Simulation summary

At the r2SCAN+rVV10 level, the band of the bend of OH bonded to Ta (mixed with the antisymmetric Ta-O stretch of OH bonded to Ta; the 3rd highest in wavenumber of 3 such; one mode per cell) at the reacting site before the step Ta-O-H* + HfCl4 → Ta-O-HfCl3* + HCl (earlier: TaCl5 binds at O-H and loses Cl as HCl, then H2O replaces the grafted group's Cl with OH, releasing HCl (four times)) on α-cristobalite SiO2(101) with 4.9 single silanols per nm² (1.6 nm² cell) (remark: such values missed their lab check in r2SCAN+rVV10) shows a harmonic wavenumber of 541 cm-1 and a harmonic wavenumber with D in place of H of 425 cm-1.